DFT results

compound, space group, case, method, remark, result
PbAt2, P63mc, -, r2SCAN+rVV10, -, density 7.756 g/cm³; mean distance to the nearest neighbour 3.316 Å; lattice constant a 4.614 Å; lattice constant c 14.57 Å; mean distance from the Pb site to its 6 nearest neighbours 3.316 Å
Ge5Se7, No. 12, -, MS-PBEl, doubtful, density of states within about 0.4 eV of the Fermi level 0.265 states/eV per atom
Mn4NiIr3, I4/mmm, -, rMS-RPBEl, -, density of states within about 0.2 eV of the Fermi level 0.639 states/eV per atom; spin polarisation near the Fermi level 63.22 %; largest spin moment on one atom 3.605 μB
Hf2MnCo3, No. 166, -0.5% biaxial strain parallel to (0001), PET-OMat-S (machine-learned potential), -, volume 13.6 Å³/atom